DFT results

Hf$_{2}$Sn$_{3}$S$_{5}$Se$_{5}$ (P3m1)
functional: PET-OMat-S+D3(BJ) (machine-learned potential)
average volume per atom: 23.8 Å^3/atom

MgAl$_{2}$S$_{4}$ (R-3m), freestanding sheet, number of layers: 1
functional: DFT (LDA)
ionization potential: 5.53 eV

Sb8Te5S7 (Pm)
functional: PET-MAD-S 1.6+D3(BJ) (machine-learned potential)
average volume per atom: 28.9 Å^3/atom

cotunnite (PbCl$_{2}$), (1 0 0) surface plane, 15.1 Å thick film
functional: HSE06@PBE
calculated band gap E$_{g}$: 3.82 eV
measured: bulk PbCl2 (orthorhombic, Pnma): band gap 4.86 eV (5 K, from n=1 and n=2 excitons, assumed hydrogenic, exciton series)

PdNiSi$_{2}$ (1 1 0) surface (Pmm2), 4.6 Å thick film
functional: DFT (LDA)
workfunction: 5.01 eV

Ta$_{2}$NbCN$_{2}$ (P3m1)
functional: SCAN
mean density of states in a window of roughly ±0.4 eV centred on E$_{F}$: 0.373 states/eV per atom

RbKS3 (Cmc21), (100) surface, 11.0 Å film
functional: DFT (r2SCAN)
average nearest-neighbor distance: 2.521 Å
film thickness t from the outermost nuclear positions: 10.69 Å
minimum atomic pair distance r$_{min}$: 2.057 Å

Ge$_{2}$SiC (11-20) surface (R3m), 3.5 Å thick film
functional: DFT (PBEsol)
electron affinity: 4.05 eV